First-principles data

crystal; system; method; remark; shortest distance across the vacancy, O-N [Å]
Ti vacancy in a stack of amorphous HfO2 between TiN(001) electrodes with 5.2 more O per nm²; topmost electrode plane facing the oxide at interface 1, 5 N + 1 O ligands, N_s = 8.6×10¹³ cm⁻²; DFT (r2SCAN); "one site in one model; includes another atom's leaving its site"; 2.94